According to r²SCAN+rVV10, wurtzite AlN with 12.5% Sc on the cation sublattice (fully relaxed, single Al42Sc6N48 SQS) has a volume per cation site of 21.60 Å³, a c/a ratio of 1.581 and a mean internal parameter u of 0.3853.